Computed values

Compound & Space group & Case & Method & Result \\
\hline
LuYCo4 & F-43m & - & PET-OMat-S (machine-learned potential) & lowest Γ-point phonon frequency excluding acoustic modes (imaginary reported as negative) 106.6 cm⁻¹ \\
AlP & P6₃mc & on the lattice of AlAs & GGA-PBEsol & lowest Γ-point phonon frequency excluding acoustic modes (imaginary reported as negative) 114.0 cm⁻¹ \\
Ga₄Al₄NP₇ & Cm & - & PET-OMAD-S (machine-learned potential) & lowest Γ-point phonon frequency excluding acoustic modes (imaginary reported as negative) 63.48 cm⁻¹ \\
In₂Ga₃AlP₆ & Cm & - & PET-OMat-S (machine-learned potential) & lowest Γ-point phonon frequency excluding acoustic modes (imaginary reported as negative) 53.76 cm⁻¹ \\
Li4TaCo3O8 & R-3m & - & MACE-MPA-0 (machine-learned potential) & lowest Γ-point phonon frequency excluding acoustic modes (imaginary reported as negative) 96.83 cm⁻¹ \\
ordered RuPdGe₀.₅Si₁.₅ & Pm & - & PET-OMat-S (machine-learned potential) & lowest Γ-point phonon frequency excluding acoustic modes (imaginary reported as negative) 97.18 cm⁻¹ \\
MgHgZnTe₃ & P3m1 & -4.5% biaxial strain in the (0001) plane, other dimensions held & MACE-MPA-0 (machine-learned potential) & lowest Γ-point phonon frequency excluding acoustic modes (imaginary reported as negative) 16.54 cm⁻¹ \\
CdSnSeTe & P3m1 & - & PET-OMat-S (machine-learned potential) & lowest Γ-point phonon frequency excluding acoustic modes (imaginary reported as negative) 39.88 cm⁻¹ \\
ordered Mg₀.₅Zn₀.₅O & R3m & -0.75% biaxial strain in the (10-10) plane & PET-OMAD-S (machine-learned potential) & lowest Γ-point phonon frequency excluding acoustic modes (imaginary reported as negative) 112.8 cm⁻¹ \\
GeC & P3m1 & -3% biaxial strain in the (0001) plane & r²SCAN & lowest Γ-point phonon frequency excluding acoustic modes (imaginary reported as negative) 59.17 cm⁻¹; average high-frequency dielectric constant 7.335; n_avg (long-wavelength limit, mean over directions) 2.708; birefringence (n_e − n_o) 0.126 \\
ordered AlAs₀.₅Sb₀.₅ & R3m & +1.6% biaxial strain in the (0001) plane, other dimensions held & PET-OMat-S+D3(BJ) (machine-learned potential) & lowest Γ-point phonon frequency excluding acoustic modes (imaginary reported as negative) 57.17 cm⁻¹ \\
In₂CuSn & Fm3̄m & - & MACE-MPA-0 (machine-learned potential) & lowest Γ-point phonon frequency excluding acoustic modes (imaginary reported as negative) 16.08 cm⁻¹ \\
BiSbSeTe₂ & Cm & - & PET-OMat-S+D3(BJ) (machine-learned potential) & lowest Γ-point phonon frequency excluding acoustic modes (imaginary reported as negative) 38.51 cm⁻¹ \\
ordered CdS₀.₅Se₀.₅ & P3m1 & on the lattice of Hg2SSe & GGA-PBEsol & lowest Γ-point phonon frequency excluding acoustic modes (imaginary reported as negative) 39.67 cm⁻¹ \\
Sb2SSeTe & - & sheet, +3% biaxial strain in its plane & GGA-PBE & lowest Γ-point phonon frequency excluding acoustic modes (imaginary reported as negative) 19.83 cm⁻¹ \\
Rb2Se & Fm-3m & on the lattice of Rb2S & LAK & lowest Γ-point phonon frequency excluding acoustic modes (imaginary reported as negative) 90.96 cm⁻¹ \\